Computed values

Calculations on V_O near the interfaces of a Hf0.5Zr0.5O2/SiO2 bilayer on Si(001) (within the amorphous Hf0.5Zr0.5O2 layer, at a distance of 1.7 Å from its first boundary with SiO2 (interface 2), site with 3 nearest-neighbor Hf) with HSE06 (remark: one site in one model; a metastable level; this method missed its lab check) yield an unrelaxed charge transition level (+1 → 0, initial-state geometry) with respect to the valence band top of Si of 1.50 eV, a structural relaxation energy after vertical charging, q = +1 to q = 0 of 0.86 eV and a mass-weighted displacement ΔQ between charge states +1 and 0 of 4.0 amu^½ Å.